## IrO2 (P42/mnm, No. 136), Cl hopping between interstitial positions, in its stable configuration Cl displaces O and occupies its site, at the highest-energy transition state for 3D diffusion, Cl coordinated by 3 Ir and 6 O, host O off its regular sites
r2SCAN meta-GGA results
Cl LVM energy (lowest of 3 modes, fixed host): 30 meV
second-lowest of the three local vibrational mode energies of Cl (host atoms fixed): 54 meV
highest of the three localised-mode energies of chlorine (frozen host): 64 meV

## TaB2 (P6/mmm, No. 191), one Cl atom captured by the B monovacancy, nearest neighbors of Cl: 1 B
r2SCAN meta-GGA results
remark: the real crystal is probably full of vacancies, unlike this ideal one
Cl LVM energy (lowest of 3 modes, fixed host): 24 meV
second-lowest of the three local vibrational mode energies of Cl (host atoms fixed): 26 meV
highest of the three localised-mode energies of chlorine (frozen host): 59 meV

## Au (Fm-3m), interstitial Cl, another low site, Cl next to 6 Au, 2.06 Å from the nearest ideal Au site
r2SCAN meta-GGA results
Cl LVM energy (lowest of 3 modes, fixed host): 26 meV
second-lowest of the three local vibrational mode energies of Cl (host atoms fixed): 26 meV
highest of the three localised-mode energies of chlorine (frozen host): 26 meV

## TiC (Fm-3m, No. 225), one Cl atom captured by the Ti monovacancy, Cl adjacent to 5 Ti and 6 C, with off-site displacement of host C
r2SCAN meta-GGA results
Cl LVM energy (lowest of 3 modes, fixed host): 43 meV
second-lowest of the three local vibrational mode energies of Cl (host atoms fixed): 48 meV
highest of the three localised-mode energies of chlorine (frozen host): 48 meV

## Mo2C (Pbcn), Cl trapped at a vacancy of C, Cl next to 6 Mo
r2SCAN meta-GGA results
Cl LVM energy (lowest of 3 modes, fixed host): 35 meV
second-lowest of the three local vibrational mode energies of Cl (host atoms fixed): 45 meV
highest of the three localised-mode energies of chlorine (frozen host): 47 meV